rev-vdW-DF2 run on cyclo-CCCHCHCH adsorbed on the Al/Rh-terminated RhAl(110) surface finished: total net Bader charge summed over the adsorbate atoms = -1.46 e, adsorption-induced work function change at a coverage of one adsorbate per 1.01 nm² = -0.23 eV, highest harmonic wavenumber of the adsorbate = 3135 cm⁻¹